| Crystal | Space group | System | Theory | Remark | Result |
|---|---|---|---|---|---|
| gas-phase reaction Ru(EtCp)(dmpd) + Si(NH2)4 → Ru(NHSi(NH2)3)(dmpd) + EtCpH | - | second reactant: a molecular model of an amino group; surface modeled: silicon nitride; EtCpH: 1-ethylcyclopentadiene, dmpd: 2,4-dimethylpentadienyl | transition-state theory with Eckart tunneling on PW6B95-D3(BJ)//ωB97X-D3(BJ) | not checked against measurements; another of the model's groups binds in the highest saddle, which may lie too low | log10 of the high-pressure-limit rate constant (cm³ molecule⁻¹ s⁻¹) at 100 °C -38.9; log10 of the high-pressure-limit rate constant (cm³ molecule⁻¹ s⁻¹) at 200 °C -34.1; log10 of the high-pressure-limit rate constant (cm³ molecule⁻¹ s⁻¹) at 300 °C -31.0; log10 of the high-pressure-limit rate constant (cm³ molecule⁻¹ s⁻¹) at 400 °C -28.8 |
| Si2N2O | Cmc21 | vacancy of Si, net spin 1 μB at charge -1 and 0 μB at charge -2, in a metastable form at charge -1 | HISS | one charge is never the lowest (negative U); this method missed its lab check | double acceptor level (−1/−2) above Ev 2.81 eV; double acceptor level (−1/−2) below Ec 4.62 eV |
| [MoO₂(C₆H₅O₇)(OH)]²⁻ in aqueous solution | - | distorted octahedral, singlet, ligand bound by 1 alcohol O and 2 carboxyl O, protonated at carboxyl O; ligand, in any protonation state: citrate | B3LYP-D4/C-PCM with no outer waters | - | harmonic wavenumber of the highest-frequency mode 3759 cm-1 |
| low-density non-crystalline InGaZnO₄ (mass density 4.75 g/cm³) | - | In atom (bonded to 5 O and 1 H; to 6 O without the defect; 2.11 Å from the defect) at an O vacancy holding one H (charge +1; as H on metal; the missing O was bonded to 2 In and 1 Zn; nearest metals In at 1.7 Å, In at 2.4 Å, Ga at 3.1 Å, Zn at 3.3 Å and In at 3.6 Å) | DFT (r2SCAN) | such values missed their lab check, which had only other elements; a learned potential made the glass | QCC C_Q for In-115 200 MHz; quadrupole asymmetry parameter η 0.68 |
| product complex of the gas-phase protolysis Ir(C2H4)2Cp + CH3OH → Ir(C2H4)2(CH3O) + CpH | - | multiplicity = 1 | ωB97X-D3(BJ) | - | r_H–C (bond formed during the reaction) 1.11 Å; MBO(H–C) for the bond formed during the reaction 0.91 |
| amorphous MoO3 with 4.1 OH per nm² (a model of molybdenum's native oxide) | - | reaction [C6H6N]* + MoCl5 → Cl* + [C6H6N]MoCl4 at a full inhibitor layer of aniline (bound by aniline + OH* → C6H6N* + H2O; 2.7 per nm²), 1.46 nm² cell | optB88-vdW//r2SCAN+rVV10 | not checked against measurements; one patch of a glass that a learned potential made | reaction energy before product desorption, relative to the separated reactants -0.15 eV |
| cleavage of the Si–O bond by NH₃ in water for the Si(OH)₂F-OSiH₃ cluster model of SiO₂ | - | explicit solvation by 3 further H2O, 1 mol dm⁻³ etchant, by an associative mechanism | LC-ωPBE-D3(BJ)/SMD//B3LYP-D4 | this method missed its lab check | Gibbs free energy of the reactant complex relative to the separated reactants at 25 °C 12.8 kJ/mol; Gibbs free energy of the first transition state (Si-N bond formation) relative to the separated reactants at 25 °C 43.5 kJ/mol; relative Gibbs energy of intermediate 1 (adduct, 25 °C, separated reactants = 0) 15.4 kJ/mol; relative free energy of TS2 at 25 °C (Si-O bond formation, separated reactants taken as zero) 60.7 kJ/mol; ΔG(IM2) relative to isolated reactants (adduct, T = 25 °C) 57.9 kJ/mol; ΔG‡ of TS3 (step with 3 H transfers) with respect to the separated reactants at 25 °C 88.5 kJ/mol |
| an isolated pair of neutral C and Y atoms | - | lowest electronic state found, spin-unrestricted | scalar-relativistic Hartree-Fock | unlike r2SCAN's | net number of unpaired electrons at 0.4 Å 3 |
| O interstitial near the amorphous SiO₂/amorphous InGaZnO₄ interface | - | 1.7 Å into the amorphous InGaZnO4 from interface 2, bonded to 1 O at charge +2, bonded to 1 Ga + 1 In + 1 Zn at charge -2, Fermi level at the VBM of amorphous InGaZnO4, against O2 molecules | HISS | one site in one model; not checked against measurements | formation energy (q = +1) -0.57 eV; formation energy (q = 0) 0.85 eV |
| In-Ga-Zn oxide (amorphous, 5:1:3 metal atomic ratio) | - | In atom (bonded to 5 O; 3.09 Å from the defect) at interstitial H (charge +1; as a hydroxyl; nearest metals Zn at 2.4 Å, In at 2.6 Å, Ga at 2.6 Å, In at 2.8 Å and In at 3.1 Å) | LAK on r2SCAN geometries | such values missed their lab check, which had only other elements; a learned potential made the glass | QCC C_Q for In-115 213 MHz |
| Al₀.₆₇Sc₀.₃₃N (wurtzite), B content 16.7% of cation sites | - | (0001) film, equibiaxial strain -2%, one SQS realization (Al₂₄Sc₁₆B₈N₄₈), single polarization domain | DFT (PBEsol) | the same calculation in r2SCAN+rVV10 missed its lab check | d33,eff of a clamped film along the film normal 8.57 pm/V |
| gaseous (cyclopentadienyl)tris(dimethylamido)titanium (TiCp(NMe2)3) | - | C atom (bonded to 3 H and N; one of 6 alike), free molecule | r2SCAN on r2SCAN+rVV10 geometries | - | ground-state q_Bader(C) 0.38 e; Bader atomic charge q(C) in the core-hole final state, hole charge counted -0.76 e; range of initial-state C 1s core-level shifts among like atoms (max − min) 0.17 eV |
| TiN(111), with a full layer of O in the places of the next N, and H on one O in three | - | surface Ti atom (bonded to 3 O, and to O and C of the adsorbate; 0.7 Å above the adsorbate-free surface's top heavy atom) beside intact adsorbed hexafluoroacetylacetone (enol), coverage 1.08 per nm² | PBEsol ΔSCF on r2SCAN+rVV10 geometries | its lab check passed, but had no case like this; an idealized termination; a bond of the surface opens | Ti 2p3/2 chemical shift referenced to the substrate's own Ti 2p3/2 line 0.66 eV |
| the gas-phase dissociative ionization e⁻ + Mo(iPrCp)H2 → Mo(iPrCp)H⁺ + H + 2 e⁻ | - | - | PBE0-D3(BJ)//ωB97X-D3(BJ) | not checked against measurements; a ground state's spin is unsure | thermodynamic threshold energy at 0 K 8.74 eV |
| amorphous SiOCN with 11% H (modelled as Si40O40N18C10H14) | - | one Ar atom, at one cell's bottleneck, in a ring of 8 Si, 1 C, 2 N and 5 O atoms, centred 2.12 Å from the nearest atom of the undisturbed glass, closest contact Ar to H 2.34 Å | transition-state theory on r2SCAN+rVV10 | not checked against measurements; the glass is a bond-switching model; uncertain by an order of magnitude or more; a real film may be far more permeable | log10 of that cell's dilute-gas permeability in mol/(m s Pa) at 200 °C -19.4; log10 of that cell's dilute-gas permeability in mol/(m s Pa) at 400 °C -17.8 |
| beta-silicon nitride | No. 176 | Rh replacing Si (RhSi), spin magnetic moments of 2 and 3 μB in charge states -1 and -2, respectively | DD-r2SCAN | such values missed their lab check | Franck–Condon relaxation energy in charge state -1 after a vertical transition from charge state -2 0.81 eV; mean number of phonons emitted (Huang–Rhys factor) on relaxing in charge state -1 from the charge -2 geometry 16; effective phonon energy ħΩ in charge state -1, along the -1/-2 configuration coordinate 42 meV; Franck–Condon relaxation energy in charge state -2 after a vertical transition from charge state -1 0.90 eV; mean number of phonons emitted (Huang–Rhys factor) on relaxing in charge state -2 from the charge -1 geometry 18; effective phonon energy ħΩ in charge state -2, along the -1/-2 configuration coordinate 43 meV |